[DFT (r2SCAN)] non-crystalline In–Ga–Zn oxide with [In]:[Ga]:[Zn] = 5:1:3, O atom (bonded to 1 In, 1 Ga and 1 Zn; to 1 In, 1 Ga and 2 Zn without the defect; 2.99 Å from the defect) at interstitial H (charge -1; as a hydroxyl; nearest metals Zn at 2.4 Å, Zn at 2.5 Å, In at 2.5 Å, In at 2.9 Å and In at 3.3 Å) (remark: not checked against measurements; a learned potential made the glass; it may ionize in a larger cell; metals trap two of the electrons, and in HSE06 such forms are almost never as stable as charge +1; includes a lasting rearrangement of the glass; without the cell's charged background, about 0.2 eV higher per unit of positive charge; with the core hole its sign may differ): initial-state O 1s core-level binding energy shift relative to the O average in the defect-free film = 0.27 eV, defect-induced initial-state shift in the O 1s binding energy of the same atom = -0.38 eV
[r2SCAN on HSE06 geometries] monoclinic HfO2 (space group P2_1/c, monoclinic), W-on-Hf substitution, charge -1, spin 3/2, about C1 symmetry, nucleus: W with 7 O at 2.03 to 2.72 Å, part of the defect and with the most spin (remark: transition-metal guests' couplings missed their lab check; the orbital term is left out, and may be large; the isotropic part lacks core polarization; in a test radical the isotropic part was over 25% off the all-electron value): anisotropic ¹⁸³W hyperfine coupling constant b (A∥ = a + 2b) = 1.36 MHz
[HISS] diamond cubic Si (space group Fd-3m, cubic), Mn interstitial, spin-polarized, total moment 5 μB at charge state +2 and 4 μB at charge state +1 (remark: such values missed their lab check): Eem^vert (e⁻ capture, initial q = +2) = 0.72 eV, Franck-Condon photoionization energy for electron release from charge +1 = 0.90 eV, vertical emission energy for radiative capture of a hole by the defect in charge state +1 = 0.52 eV, vertical optical ionization energy, hole to the valence band, initial charge state +2 = 0.70 eV
[RPBE ΔSCF on r2SCAN+rVV10 geometries] clean Mo(110), C atom (bonded to 3 C, and to Mo of the surface) of intact adsorbed benzaldehyde, θ = 0.89 nm⁻² (remark: not checked against measurements): core-level C 1s binding-energy shift (relative to C bonded to 3 C in gaseous benzaldehyde, after adding the adsorbate-free surface's work function) = -1.66 eV
[PBEsol ΔSCF on r2SCAN+rVV10 geometries] bare, unpassivated (110) GaAs, C atom (bonded to 2 H, O and C) of intact adsorbed EtOH, θ = 0.74 nm⁻² (remark: not checked against measurements; less sure, as electrons probably drifted into a level that the hole pulls down): core-level C 1s binding-energy shift (relative to C bonded to 2 H, O and C in gaseous EtOH) = -0.51 eV
[r2SCAN+rVV10] β-Si3N4(0001) (NH2: 6.0 nm⁻², NH: 6.0 nm⁻²), band of the antisymmetric C-H stretch of CH3 bonded to N (2 modes per cell) at the reacting site after the step N-H* + SiMe2(NMe2)2 → N-SiMe2(NMe2)* + HNMe2, computational cell 1.5 nm² in area (remark: the product may have lower forms): average bond length for the stretching mode = 1.092 angstrom, Cartesian spring constant between the bonded atoms along the internuclear axis = 29.9 eV/Å²
[TASK on r2SCAN+rVV10 geometries] (001)-oriented SrRuO3/P4mm-BaTiO3/SrRuO3 heterostructure with RuO2-terminated electrodes under short-circuit boundary conditions, single-domain BaO-terminated slab at -1% biaxial misfit strain, 17 cation layers thick, cubic perovskite SrRuO3 constrained to the slab's in-plane lattice, abrupt contacts (remark: the same calculation in HSE06 missed its lab check; sensitive to spin; a band edge is near the Fermi level in r2SCAN+rVV10, so carriers may spill into the film): electron Schottky barrier height with polarization pointing away from the interface = 1.39 eV, electron injection barrier at the electrode to which the polarization points = 0.30 eV, Φp (P pointing away from the interface) = 1.24 eV, hole Schottky barrier height with polarization pointing toward the interface = 2.33 eV
[DFT (r2SCAN)] H_i defect in amorphous In-Ga-Zn oxide, cation ratio In:Ga:Zn = 3:2:1, -1 charge state, H–Ga and H–In bond lengths 1.53 and 2.32 Å, shortest H···O distance 2.26 Å (remark: a learned potential made the glass; this method's wavenumbers just missed their lab check): highest-frequency H vibrational mode (harmonic) = 2038 1/cm, QB(H) = -0.36 e
[HSE06 ΔSCF on r2SCAN+rVV10 geometries] bare a-InGaZnO4, surface O atom (bonded to Ga, Zn and In, and to In of the adsorbate; 1.9 Å below the adsorbate-free surface's top heavy atom) beside intact adsorbed In(NMe2)3, θ = 0.86 nm⁻² (remark: its lab check passed, but had no case like this; one small patch, and a learned potential made the glass): oxygen 1s ionisation energy referred to the adsorbate-free surface's vacuum level after calibration against a single measured line = 536.05 eV, O 1s relative binding energy (substrate line set to zero) = 0.00 eV
[hybrid DFT (HSE06)] non-crystalline In–Ga–Zn oxide with [In]:[Ga]:[Zn] = 1:3:6, O vacancy (charge +1; the missing O was bonded to 1 In, 1 Ga and 1 Zn; nearest metals Ga at 2.1 Å, In at 2.1 Å, Zn at 2.5 Å, Zn at 3.2 Å and Ga at 3.4 Å) (remark: not checked against measurements; a learned potential made the glass): relative energy referenced to the average of the two adjacent charge states (if positive, not stable at any Fermi level) = 0.78 eV
[LAK on r2SCAN geometries] amorphous Ga-Zn oxide (Ga:Zn = 5:1), O atom (bonded to 3 Ga; 2.98 Å from the defect) at an O vacancy holding one H (charge -1; as H on metal; the missing O was bonded to 3 Ga; nearest metals Ga at 1.6 Å, Ga at 1.8 Å, Ga at 2.1 Å, Ga at 3.4 Å and Ga at 3.4 Å) (remark: such values missed their lab check; a learned potential made the glass; metals trap two of the electrons, and in HSE06 such forms are almost never as stable as charge +1): oxygen-17 quadrupolar coupling C_Q = 5.84 MHz
[r2SCAN on r2SCAN+rVV10 geometries] Ru(0001)-p(2×2)-O (θ = 1/4, hcp sites), surface Ru atom (bonded to H and 9 Ru, and to C of the adsorbate; 1.1 Å below the adsorbate-free surface's top heavy atom) beside intact adsorbed CoCp2, θ = 0.99 nm⁻²: ground-state partial charge on Ru from Bader analysis = 0.03 e, net Bader charge of the core-ionized ruthenium atom, core-hole charge included = -0.26 e
[rev-vdW-DF2] CH3N(CH3)CHO adsorbed on Cu(111) (remark: this method missed its lab check on binding energies): adsorption free energy in the harmonic approximation at 200 °C and 10 Pa = 0.61 eV, adsorption free energy in the harmonic approximation at 300 °C and 10 Pa = 0.86 eV, adsorption free energy in the harmonic approximation at 400 °C and 10 Pa = 1.10 eV
[PBEsol ΔSCF on r2SCAN+rVV10 geometries] dried amorphous SiO2, with strained, exposed Si and 1.4 free OH per nm², C atom (bonded to 3 H and C; C-C 1.48 Å) of intact adsorbed acetone, coverage 0.69 per nm² (remark: its lab check passed, but had no case like this; one small patch, and a learned potential made the glass; the surface is metastable, as it has a lower form; at best metastable, as a reacted form is lower; less sure, as electrons probably drifted into a level that the hole pulls down): carbon 1s ionisation energy referred to the adsorbate-free surface's vacuum level after calibration against a single measured line = 292.47 eV
[ωB97M-V//ωB97X-D3(BJ)] gas-phase ion-pair formation e⁻ + GaMe2Cl → GaMeCl⁺ + CH3⁻ + e⁻ (remark: not checked against measurements): thermochemical reaction threshold ΔE(0 K) = 10.10 eV
[r2SCAN + T-matrix and Boltzmann transport] diamond-cubic Ge (space group Fd-3m), Hf on Ge's site, neutral, Hf relaxed off the site, like an interstitial beside a vacancy, 1e20 defects/cm³ (remark: this method missed its lab check; rough, as its electronic state depends on the k-points): mode-averaged phonon-defect scattering rate at 0.5 THz with only the interatomic force constants (IFCs) perturbed = 0.74 ns⁻¹, mode-averaged phonon-defect scattering rate at 1 THz with only the interatomic force constants (IFCs) perturbed = 54 ns⁻¹, mode-averaged phonon-defect scattering rate at 1.5 THz with only the interatomic force constants (IFCs) perturbed = 120 ns⁻¹, mode-averaged phonon-defect scattering rate at 2 THz with only the interatomic force constants (IFCs) perturbed = 93 ns⁻¹, mode-averaged phonon-defect scattering rate at 3 THz with only the interatomic force constants (IFCs) perturbed = 140 ns⁻¹, mode-averaged phonon-defect scattering rate at 4 THz with only the interatomic force constants (IFCs) perturbed = 230 ns⁻¹